ditantalum silicide (I4/mcm, no. 140) by r2SCAN + defect scattering theory (remark: not checked against measurements; this defect holds the excess only below a site fraction of about 4e-07 at 400 °C; spin-orbit coupling would change it) -> off-stoichiometry residual resistivity coefficient per at.% Ta excess, for Ta-rich material with V_Si vacancies at low defect concentration 45.0 μΩ-cm